{"formula": "chlorinated monoclinic HfO2(-111) surface at a Cl coverage of 9.2 nm⁻²", "case": "reaction Hf(acnac)* + Cl* + Hacnac(g) → Hf(acnac)2* + HCl(g) (acnac = 4-iminopent-2-en-2-olate) at a top Hf atom (originally bonded to 4 O and 3 Cl), periodic surface cell, 1.31 nm² in area", "xc": "RPBE//r2SCAN+rVV10", "remark": "not checked against measurements; includes the strain of a crowded layer; may include a rearrangement of the surface", "ligand uptake energy (negative = exothermic) [eV]": 1.25}
{"formula": "α-AlF3(01-12) at its fivefold site", "case": "reaction Al(dmae)* + F* + Hdmae(g) → Al(dmae)2* + HF(g) (dmae = 2-dimethylaminoethoxide) at a top Al atom (originally bonded to 5 F), 1.92 nm² cell", "xc": "HSE06-D3(BJ)//r2SCAN+rVV10", "remark": "not checked against measurements; a state may be metastable", "ligand uptake energy (negative = exothermic) [eV]": -0.30}
{"formula": "ZnF2(110)", "case": "reaction Zn* + F* + iPrOH(g) → Zn(OiPr)* + HF(g) at a top Zn atom (originally bonded to 5 F), 1.65 nm² cell", "xc": "r2SCAN+rVV10", "remark": "not checked against measurements", "ligand uptake energy (negative = exothermic) [eV]": -0.33}
{"formula": "MgF2(110)", "case": "reaction Mg(Me2amd)* + F* + H(Me2amd)(g) → Mg(Me2amd)2* + HF(g) (Me2amd = N,N'-dimethylacetamidinate) at a top Mg atom (originally bonded to 5 F), 1.58 nm² cell", "xc": "rev-vdW-DF2//r2SCAN+rVV10", "remark": "not checked against measurements; a state may be metastable; crowded by its periodic images", "ligand uptake energy (negative = exothermic) [eV]": 1.85}
{"formula": "F-terminated m-ZrO2(-111) (18.0 F nm⁻²)", "case": "reaction Zr(NH3)* + NH3(g) → Zr(NH3)2* at a top Zr atom (originally bonded to 6 F; already out on the surface, 6.4 Å from its lattice site), reconstructed surface, 1.33 nm² cell", "xc": "ωB97M-V//r2SCAN+rVV10", "remark": "not checked against measurements; includes a rearrangement of the surface; the last uptake includes an O atom's return to its site; the surface has many rebuilt forms, and lower ones may exist; the surface is metastable, as it has a lower form", "ligand uptake energy (negative = exothermic) [eV]": -1.58}
{"formula": "CuCl surface with (110) orientation", "case": "reaction Cu(CH3CN)* + CH3CN(g) → Cu(CH3CN)2* at a top Cu atom (originally bonded to 3 Cl), periodic surface cell, 1.60 nm² in area", "xc": "rev-vdW-DF2//r2SCAN+rVV10", "remark": "not checked against measurements; the whole slab distorted, so it may not be the real surface", "ligand uptake energy (negative = exothermic) [eV]": -0.85}
{"formula": "ZrF4 in the amorphous phase", "case": "reaction Zr* + TMEDA(g) → Zr(TMEDA)* (TMEDA = tetramethylethylenediamine) at a top Zr atom (originally bonded to 6 F), periodic surface cell, 1.39 nm² in area", "xc": "r2SCAN+rVV10", "remark": "not checked against measurements; one site of one small amorphous model", "ligand uptake energy (negative = exothermic) [eV]": -2.66}
{"formula": "fluorinated α-Al2O3 (0001) surface with an F coverage of 10.2 nm⁻²", "case": "reaction Al(acac)* + F* + Sn(acac)2(g) → Al(acac)2* + SnF(acac)(g) at a top Al atom (originally bonded to 3 F and 3 O), reconstructed surface, 1.37 nm² cell", "xc": "HSE06-D3(BJ)//r2SCAN+rVV10", "remark": "not checked against measurements; crowded by its periodic images; the surface has many rebuilt forms, and lower ones may exist", "ligand uptake energy (negative = exothermic) [eV]": -0.77}
{"formula": "Fe(110) with an adatom", "case": "reaction Fe(CH3COO)* + CH3COOH(g) → Fe(CH3COO)2* + 0.5 H2(g) at the added Fe atom (originally bonded to 4 Fe), 1.44 nm² cell", "xc": "rev-vdW-DF2//r2SCAN+rVV10", "remark": "not checked against measurements; a state may be metastable", "ligand uptake energy (negative = exothermic) [eV]": -1.66}
{"formula": "HfF4 surface with (100) orientation", "case": "reaction Hf* + N2H4(g) → Hf(N2H4)* at a top Hf atom (originally bonded to 6 F), periodic surface cell, 1.52 nm² in area", "xc": "ωB97M-V//r2SCAN+rVV10", "remark": "not checked against measurements", "ligand uptake energy (negative = exothermic) [eV]": -2.06}
{"formula": "5-coordinated surface site of ScF3 (100)", "case": "reaction Sc(NMe2)2* + F* + Ga(NMe2)3(g) → Sc(NMe2)3* + GaF(NMe2)2(g) at a top Sc atom (originally bonded to 5 F), periodic surface cell, 1.62 nm² in area", "xc": "rev-vdW-DF2//r2SCAN+rVV10", "remark": "not checked against measurements; a state may be metastable; includes a rearrangement of the surface", "ligand uptake energy (negative = exothermic) [eV]": 0.79}
{"formula": "LaF3 surface with (0001) orientation", "case": "reaction La(acnac)* + F* + Hacnac(g) → La(acnac)2* + HF(g) (acnac = 4-iminopent-2-en-2-olate) at a top La atom (originally bonded to 9 F), periodic surface cell, 1.33 nm² in area", "xc": "rev-vdW-DF2//r2SCAN+rVV10", "remark": "not checked against measurements; a state may be metastable", "ligand uptake energy (negative = exothermic) [eV]": 0.60}
{"formula": "fluorinated rutile SnO2(110), with 9.3 F per nm²", "case": "reaction Sn(dmae)* + F* + Hdmae(g) → Sn(dmae)2* + HF(g) (dmae = 2-dimethylaminoethoxide) at a top Sn atom (originally bonded to 5 O and 1 F), 1.29 nm² cell", "xc": "rev-vdW-DF2//r2SCAN+rVV10", "remark": "not checked against measurements; a ligand is more a radical than an anion; a state may be metastable; its electronic state is in doubt; sensitive to the slab's thickness", "ligand uptake energy (negative = exothermic) [eV]": 1.66}
{"formula": "HfF4 surface with (-111) orientation", "case": "reaction HfH2* + F* + SiH4(g) → HfH3* + SiH3F(g) at a top Hf atom (originally bonded to 6 F), periodic surface cell, 1.78 nm² in area", "xc": "rev-vdW-DF2//r2SCAN+rVV10", "remark": "not checked against measurements", "ligand uptake energy (negative = exothermic) [eV]": 0.82}
{"formula": "bare bixbyite Y2O3(111)", "case": "reaction YCl3(N2H4)* + N2H4(g) → YCl3(N2H4)2* at a top Y atom (originally bonded to 5 O), 1.94 nm² cell", "xc": "rev-vdW-DF2//r2SCAN+rVV10", "remark": "not checked against measurements; a state may be metastable", "ligand uptake energy (negative = exothermic) [eV]": -0.83}
{"formula": "bare r-TiO2(110) (r = rutile)", "case": "reaction Ti(SCH3)2* + CH3SH(g) → Ti(SCH3)3* + H* (on O) at a top Ti atom (originally bonded to 5 O), periodic surface cell, 1.15 nm² in area", "xc": "r2SCAN+rVV10", "remark": "not checked against measurements; a state may be metastable; sensitive to the slab's thickness", "ligand uptake energy (negative = exothermic) [eV]": -0.40}
{"formula": "CuI surface with (110) orientation", "case": "reaction Cu(py)* + pyridine(g) → Cu(py)2* (py = pyridine) at a top Cu atom (originally bonded to 3 I), periodic surface cell, 1.52 nm² in area", "xc": "ωB97M-V//r2SCAN+rVV10", "remark": "not checked against measurements; a state may be metastable; crowded by its periodic images; includes a rearrangement of the surface", "ligand uptake energy (negative = exothermic) [eV]": -0.51}
{"formula": "amorphous HfOF2", "case": "reaction Hf(acac)3* + F* + Sn(acac)2(g) → Hf(acac)4* + SnF(acac)(g) at a top Hf atom (originally bonded to 6 F), 1.39 nm² cell", "xc": "r2SCAN+rVV10", "remark": "not checked against measurements; a state may be metastable; crowded by its periodic images; one site of one small amorphous model", "ligand uptake energy (negative = exothermic) [eV]": 0.45}
{"formula": "SrF2 surface with (111) orientation", "case": "reaction Sr* + F* + Hdmae(g) → Sr(dmae)* + HF(g) (dmae = 2-dimethylaminoethoxide) at a top Sr atom (originally bonded to 7 F), periodic surface cell, 1.29 nm² in area", "xc": "ωB97M-V//r2SCAN+rVV10", "remark": "not checked against measurements", "ligand uptake energy (negative = exothermic) [eV]": 0.34}
{"formula": "bare (111) facet of bixbyite-structured In2O3", "case": "reaction InCl3(PMe3)* + PMe3(g) → InCl3(PMe3)2* at a top In atom (originally bonded to 5 O), periodic surface cell, 1.78 nm² in area", "xc": "HSE06-D3(BJ)//r2SCAN+rVV10", "remark": "not checked against measurements; a state may be metastable", "ligand uptake energy (negative = exothermic) [eV]": -0.97}
{"formula": "5-coordinated surface site of GaF3 (01-12)", "case": "reaction Ga* + F* + iPrOH(g) → Ga(OiPr)* + HF(g) at a top Ga atom (originally bonded to 5 F), periodic surface cell, 2.01 nm² in area", "xc": "rev-vdW-DF2//r2SCAN+rVV10", "remark": "not checked against measurements", "ligand uptake energy (negative = exothermic) [eV]": -0.30}
{"formula": "β-PbF2(111)", "case": "reaction PbCl* + F* + SiCl4(g) → PbCl2* + SiFCl3(g) at a top Pb atom (originally bonded to 7 F), 1.35 nm² cell", "xc": "r2SCAN+rVV10", "remark": "not checked against measurements; may include a rearrangement of the surface", "ligand uptake energy (negative = exothermic) [eV]": -0.83}
{"formula": "SnF4 surface with (001) orientation", "case": "reaction SnBr* + F* + SiBr4(g) → SnBr2* + SiFBr3(g) at a top Sn atom (originally bonded to 6 F), periodic surface cell, 1.65 nm² in area", "xc": "rev-vdW-DF2//r2SCAN+rVV10", "remark": "not checked against measurements; a state may be metastable", "ligand uptake energy (negative = exothermic) [eV]": 0.00}
{"formula": "AlN(0001) with 3 F per 4 outermost Al atoms", "case": "reaction Al(OCH3)2* + F* + CH3OH(g) → Al(OCH3)3* + HF(g) at a top Al atom (originally bonded to 3 N and 3 F), periodic surface cell, 1.33 nm² in area", "xc": "r2SCAN+rVV10", "remark": "not checked against measurements; a state may be metastable; the polar slab has an unscreened field", "ligand uptake energy (negative = exothermic) [eV]": 0.10}